DFT results

With r2SCAN+rVV10, we obtain for chalcopyrite-ordered GaSb0.5As0.5 a hydrogenic donor ionization energy E_D of 2.4 meV, a hydrogenic donor radius of 197.0 Å and an ε_static (point-charge screening) of 15.1.
With r²SCAN, we obtain for trigonal zinc tin nitride (P3m1, trigonal) a hydrogenic donor ionization energy E_D of 2.6 meV, a hydrogenic donor radius of 106.9 Å and an ε_static (point-charge screening) of 26.5.
Calculations on tetragonal Al2GeS (I-42d, tetragonal) with r2SCAN+rVV10 yield a hydrogenic donor ionization energy E_D of 36.6 meV, a hydrogenic donor radius of 16.2 Å and an ε_static (point-charge screening) of 12.1.
With r²SCAN, we obtain for tetragonal Ag2BeGeS4 (I-4, tetragonal) a hydrogenic donor ionization energy E_D of 42.8 meV, a hydrogenic donor radius of 18.5 Å and an ε_static (point-charge screening) of 9.1.
With PBEsol, we obtain for tetragonal ordered Mg0.5Hg0.25Cd0.25S (I-42m, tetragonal) a hydrogenic donor ionization energy E_D of 29.6 meV, a hydrogenic donor radius of 25.3 Å and an ε_static (point-charge screening) of 9.6.
With r²SCAN, we obtain for alpha-sodium tetrathiophosphate a hydrogenic donor ionization energy E_D of 142.7 meV, a hydrogenic donor radius of 5.8 Å and an ε_static (point-charge screening) of 9.6.
Calculations on rhombohedral ordered Mg0.75Hg0.25Te (R3m, rhombohedral) with r2SCAN+rVV10 yield a hydrogenic donor ionization energy E_D of 19.8 meV, a hydrogenic donor radius of 36.9 Å and an ε_static (point-charge screening) of 9.8.
With r²SCAN, we obtain for HoGaO3 (Pnma) a hydrogenic donor ionization energy E_D of 23.6 meV, a hydrogenic donor radius of 16.4 Å and an ε_static (point-charge screening) of 18.3.
With r2SCAN+rVV10, we obtain for wurtzite CdS (P63mc) a hydrogenic donor ionization energy E_D of 30.5 meV, a hydrogenic donor radius of 27.0 Å and an ε_static (point-charge screening) of 8.7.
Calculations on tetragonal ordered BeGe0.5Si0.5P2 (I-4, tetragonal) with r²SCAN yield a hydrogenic donor ionization energy E_D of 44.9 meV, a hydrogenic donor radius of 15.5 Å and an ε_static (point-charge screening) of 10.3.
With r2SCAN+rVV10, we obtain for stannite-type AZTS a hydrogenic donor ionization energy E_D of 22.2 meV, a hydrogenic donor radius of 33.7 Å and an ε_static (point-charge screening) of 9.6.
Calculations on trigonal sulphur (P3221, trigonal) with r2SCAN+rVV10 yield a hydrogenic donor ionization energy E_D of 427.7 meV, a hydrogenic donor radius of 3.18 Å and an ε_static (point-charge screening) of 5.3.